DFT results

diamond cubic Si in Fd-3m, Au on Si's site next to Sb on Si's site, charge -1, spin 1/2, about Cs symmetry, nucleus: Si with 4 Si at 2.34 to 2.36 Å, 5.82 Å from the atom with the most spin, mean of 2 alike by HSE (remark: the isotropic part lacks core polarization) → principal ²⁹Si hyperfine value (smallest in size) -8.94 MHz, principal ²⁹Si hyperfine value (middle in size) -9.20 MHz, principal ²⁹Si hyperfine value (largest in size) -14.8 MHz
beta-Si3N4 in P63/m, germanium–germanium complex (Ge_Si–Ge_Si), charge -1, spin 1/2, about C1 symmetry, nucleus: Si with 4 N at 1.66 to 1.74 Å, 3.07 Å from the atom with the most spin by HSE (remark: this charge is never the stable one; the isotropic part lacks core polarization) → principal ²⁹Si hyperfine value (smallest in size) -36.2 MHz, principal ²⁹Si hyperfine value (middle in size) -36.3 MHz, principal ²⁹Si hyperfine value (largest in size) -50.0 MHz